Q: What does r²SCAN+rVV10 give for a freestanding Hf0.5Zr0.5O2 membrane with (100) faces and 3 cation layers, derived from the tetragonal P42/nmc polymorph (bare slab with cations ordered in alternating Hf and Zr planes, Miller indices for a 3.6 × 3.6 × 5.2 Å cell) (remark: not checked against measurements; the film left that phase as it relaxed, and what it became depends on the search)?
A: The absolute vacuum-level difference between the two surfaces is 0.43 eV.